Simulation summary

Task: estimate the DD-PBE0 on HSE06 geometries result for aluminum-site vanadium in AlN (charge -1, spin 3/2, about C1 symmetry, nucleus: N with 3 Al at 1.83 to 1.85 Å and 1 V at 2.07 Å, 2.07 Å from the atom with the most spin).
Answer: isotropic hyperfine parameter A_iso of ¹⁴N -1.85 MHz, ¹⁴N anisotropic hyperfine constant b (A∥ = a + 2b) -0.54 MHz, e²Qq/h (¹⁴N) 0.29 MHz and integrated spin magnetization in the atom's Voronoi volume 0.062 electrons

Task: estimate the PBEsol on HSE06 geometries result for an In dangling bond (backed by two As and one O) with Si in place of the In (charge +1; spin moment 1 μB; 0.1 Å into the InAs from the interface; nearest its centre are Si at 0.0 Å, O at 1.7 Å and O at 1.7 Å) in a stack of HfO2-covered, indium-terminated InAs(001) (remark: atoms' shifts narrowly missed their lab check; one small model of the interface).
Answer: initial-state O 1s core-level shift (CLS) in binding energy due to the defect for a single atom at 1.7 Å from its centre (lower in value of 2 inequivalent sites there) 0.60 eV, initial-state ΔBE(O 1s) due to the defect (single atom, higher ΔBE of 2 site types 1.7 Å from defect center) 1.18 eV, initial-state As 3d binding energy shift due to the defect, for a single atom 2.4 Å from the defect centre 0.18 eV, initial-state Hf 4f binding energy shift due to the defect, for a single atom 2.9 Å from the defect centre 0.41 eV, initial-state O 1s binding energy shift due to the defect, for a single atom 3.1 Å from the defect centre 0.26 eV and initial-state As 3d binding energy shift due to the defect, for a single atom 3.3 Å from the defect centre -0.01 eV

Task: estimate the RPBE//rev-vdW-DF2 result for the decomposition of surface-bound SiHF to surface-bound SiH and fluorine adatom on Ir(100) (remark: not checked against measurements).
Answer: reaction energy at infinite separation of the adsorbed species 0.33 eV

Task: estimate the r²SCAN+rVV10 on r²SCAN geometries result for brittle cleavage parallel to the (100) crystallographic plane of BN (space group F-43m) (with a stepped cut in a cell of 5.11 × 5.11 Å) (remark: not checked against measurements; may depend on the slab's thickness).
Answer: relaxed W_sep (two-surface total, lowest-energy r2SCAN geometry found) 10.30 J/m^2

Task: estimate the CCSD(T)//ωB97X-D3(BJ) result for the Al(CH3CH)(C2H5)2 + H2 abstraction channel of the gas-phase H + Al(C2H5)3 reaction (remark: the same calculation in ωB97M-V missed its lab check on activation energies).
Answer: activation enthalpy at 298 K relative to the separated reactants on the doublet surface 17.0 kJ mol⁻¹

Q: What does HSE06 hybrid DFT give for C on O's site next to a vacancy of O in β-Ga2O3 (space group C2/m) (on the O site with 4 Ga neighbours at a mean 2.01 Å and the O site with 3 Ga neighbours at a mean 1.87 Å, net spin 0 μB at charge +2 and 1 μB at charge +1, in a metastable form at charge +1) (remark: one charge is never the lowest (negative U); one vibration describes it poorly; such values missed their lab check)?
A: The S (q = +2, from the q = +1 geometry) is 61, the effective phonon frequency ħΩ for charge state +2 in the +2/+1 configuration coordinate diagram is 34 meV and the effective phonon frequency ħΩ for charge state +1 in the +2/+1 configuration coordinate diagram is 22 meV.

Q: What does r2SCAN meta-GGA give for rock salt Al0.75Sc0.25N with Mg on 4.17% of the cation sites and Hf on 4.17% of the cation sites (stress-free, one quasi-random Al32Sc12Hf2Mg2N48 cell) (remark: not checked against measurements)?
A: The a is 4.214 Å.

Task: estimate the PBEsol on HSE06 geometries result for a nearest-neighbor N_{C}–Mg_{C} pair in C (space group Fd-3m) (charge +1, spin 1, about C3v symmetry, nucleus: C with 4 C at 1.48 to 1.55 Å, 1.48 Å from the atom with the most spin, mean of 3 alike).
Answer: isotropic HFCC for ¹³C -5.27 MHz, ¹³C anisotropic hyperfine parameter b (A∥ = a + 2b) 1.09 MHz and integrated spin magnetization in the atom's Voronoi volume 0.010 electrons

Task: estimate the r²SCAN+rVV10 result for a shorted capacitor of polar (Pca21) Hf0.5Zr0.5O2 (111) between Pt(111) electrodes (6 cation planes thick, ordered alloy, fcc Pt strained to fit the film, abrupt single-domain model, polarization counted from cubic fluorite, with W in place of all the outermost cations and 1 O added for each outermost cation at its top interface, polarized toward the top interface) (remark: not checked against measurements; the film became distorted at an interface).
Answer: bulk-averaged out-of-plane polar cation–anion offset Δz_bulk 0.17 Å

Q: What does r2SCAN meta-GGA give for a Ga atom (with a share of the trapped electrons; neighbours O at 1.87, 1.91 and 1.96 Å; nearest metal Zn at 2.48 Å; 4.16 Å from the defect) at interstitial H (charge -1; as a hydroxyl; nearest metals Zn at 2.4 Å, Zn at 2.5 Å, Zn at 2.5 Å, Zn at 2.6 Å and Ga at 2.8 Å) in gallium zinc oxide (amorphous, 1 Ga per 5 Zn) (remark: such values missed their lab check; a learned potential made the glass; metals trap two of the electrons, and in HSE06 such forms are almost never as stable as charge +1; includes a lasting rearrangement of the glass)?
A: The ⁷¹Ga quadrupole coupling C_Q (eQV_zz/h) is 20.7 MHz and the EFG asymmetry parameter η is 0.67.

Task: estimate the HSE06 on r²SCAN geometries result for InSb:Sn (F-43m, N_Sn = 9.0×10²⁰ cm⁻³, 6.25% of In sites) (periodic array of neutral dopants, at the undoped r2SCAN+rVV10 lattice, no spin-orbit coupling) (remark: not checked against measurements).
Answer: free-electron count per dopant 1 and computed energy gap of the pure host crystal 0.315 eV

Task: estimate the r²SCAN+rVV10 result for the reaction AsH3(g) → AsH2* + H* (dissociative adsorption; AsH2 goes to the In atom and H to the P atom) at two top atoms that face each other across a trough (bare In and bare P) on clean (110) surface of InP (1.47 nm² cell) (remark: charges from the smooth valence density).
Answer: Bader partial charge q of the In reaction center in the transition state 0.87 e, Bader partial charge q of the P reaction center in the transition state -0.75 e, Bader partial charge q of the As reaction center in the transition state 0.29 e and Bader partial charge q of the H reaction center in the transition state 0.05 e

Task: estimate the harmonic transition-state theory on RPBE//rev-vdW-DF2 result for the reaction Mo(PhMe)2* → Mo(cyclo[C(CH2)CHCHCHCHCH])(PhMe)* + H* on Mo(110) (remark: an adsorbate's ring lies on the surface, and has nearly left its metal).
Answer: lg(k_rev/s⁻¹) at 300 °C, site-normalised, unit coverages -8.5

Task: estimate the r²SCAN+rVV10 result for the reaction HCl(g) → HCl(surface, split or whole) on initially bare anatase TiO2(101), after adsorbing 7.8 HCl per nm² (1.16 nm² cell) (remark: not checked against measurements; a rebuilt layer, which a real surface needn't reach).
Answer: average reaction energy from zero to this coverage -0.98 eV and average reaction energy from 5.2 per nm² to this coverage -0.38 eV

Task: estimate the transition-state theory with Eckart tunneling on r²SCAN-D4//ωB97X-D3(BJ) result for the homogeneous gas-phase step Rh(Me-amd)(CO)2 + Br ⟶ Rh(CH3NC(CH2)NCH3)(CO)2 + HBr, with Me-amd = N,N'-dimethylacetamidinate (Me-amd: N,N'-dimethylacetamidinate) (remark: not checked against measurements; the pair may be trapped as a complex).
Answer: log10 k at 100 °C (high-pressure limit, k in cm³ molecule⁻¹ s⁻¹) -12.7, log10 k at 200 °C (high-pressure limit, k in cm³ molecule⁻¹ s⁻¹) -12.6, log10 k at 300 °C (high-pressure limit, k in cm³ molecule⁻¹ s⁻¹) -12.5 and log10 k at 400 °C (high-pressure limit, k in cm³ molecule⁻¹ s⁻¹) -12.4

Task: estimate the r2SCAN meta-GGA result for an As vacancy with added F near the interface of Al2O3 on InAs(001) terminated by In (2.0 Å into the InAs from interface 1, the upper cation-terminated (001) face of InAs against Al2O3) (remark: one site in one model; shallow levels aren't counted; includes a wider rearrangement of the stack; its depth differs with its charge).
Answer: stable charge from the valence band maximum to the conduction band minimum of InAs 2 e

Task: estimate the ωB97M-V/SMD//B3LYP-D4 result for the second transition state in the aqueous cleavage of the Si-C bond of Si(OH)3-CH3 (a cluster model of a low-k organosilicate) by acid hydrolysis with H3O⁺ (2 further explicit waters, etchant at 1 mol/L, dissociative path; at this point: H transfer).
Answer: Si-C Wiberg bond order (bond to the leaving group) 0.03, charge of the central Si in Knizia's intrinsic atomic orbital scheme 1.98 e and leaving C atom charge (IAO) -0.66 e

Q: What does HSE06 on r²SCAN geometries give for an In atom (bonded to 6 O; 2.94 Å from the defect) at interstitial H (charge +1; as a hydroxyl; nearest metals Ga at 2.3 Å, In at 2.6 Å, Ga at 2.7 Å, In at 2.9 Å and In at 2.9 Å) in indium gallium oxide (amorphous, 1 In per 5 Ga) (remark: such values missed their lab check, which had only other elements; a learned potential made the glass)?
A: The ¹¹⁵In quadrupolar coupling constant C_Q is 359 MHz.

Q: What does ωB97M-V//r²SCAN+rVV10 with a CCSD(T) cluster correction give for the etch step (*O)SiF3 + Cl(g) → *O• + SiClF3(g) (Cl• breaking the last Si-O back bond, from the Si side; once the site has reacted with 1 HF) on amorphous SiO2 (4.1 F nm⁻²) (at a site where one Si atom starts bonded to F at 1.56, F at 1.56, F at 1.57, O at 1.60 Å, 1.45 nm² cell) (remark: not checked against measurements; one patch of a glass that a learned potential made; one site of one small amorphous model; the surface is metastable, as it has a lower form; without the halogen atom's spin-orbit coupling)?
A: The reactant adsorption energy before reaction (negative means binding) is -0.18 eV, the E_rxn, isolated reactants to isolated products is 1.61 eV and the energy of the adsorbed product state with respect to the separated reactants is 1.32 eV.

Task: estimate the rev-vdW-DF2 result for the band of the O-H stretch of hydrogen-bonded OH bonded to Si (3 modes per cell) at the reacting site before the step O-H* + HfCl4 → O-HfCl3* + HCl on β-Si3N4(0001) with 6.0 OH and 6.0 NH per nm² (1.5 nm² cell) (remark: not checked against measurements).
Answer: surface-normal component of the infrared intensity per cell 19 km/mol

Q: What does RPBE//rev-vdW-DF2 give for the reaction CH2NC* → CH2* + CN* on Al/Cu-terminated η2-CuAl(001) (axes b < c < a) (remark: not checked against measurements)?
A: The reaction energy at infinite separation of the adsorbed species is -0.81 eV.

Task: estimate the r2SCAN meta-GGA result for fluorine diffusion along the (10-12)[1-210] symmetric tilt grain boundary in hexagonal close-packed ruthenium (remark: this method missed its lab check).
Answer: segregation energy relative to the most stable site in bulk Ru (negative = favourable) -1.14 eV

Q: What does r²SCAN with a full core hole give for the mean spectrum of 8 random O atoms in amorphous In-Ga-Zn oxide (In:Ga:Zn = 2:2:1) (defect-free, quenched sample 5, 1 eV broadening, energy scale calibrated to ZnO's measured peak) (remark: such values missed their lab check; a learned potential made the glass)?
A: The leading-edge position of the O K-edge XAS at σ_abs = 0.25 Mb is 532.04 eV, the normalized first moment of the O K-edge XAS spectrum over 528–548 eV is 538.44 eV and the O K-edge absorption peak energy (single peak) is 534.4 eV.

Task: estimate the HSE06 hybrid DFT result for a nearest-neighbor Sr_{Hf}–Sr_{Hf} pair in ordered Hf0.5Zr0.5O2 (space group Pc) (polar orthorhombic phase, Hf and Zr in alternate (001) planes, charge -1, spin 1/2, about C1 symmetry, nucleus: Zr with 7 O at 2.03 to 2.38 Å, 2.11 Å from the atom with the most spin) (remark: this charge is never the stable one; the isotropic part is numerically unsure by about 3 MHz; the isotropic part lacks core polarization).
Answer: ⁹¹Zr isotropic hyperfine coupling constant 14.7 MHz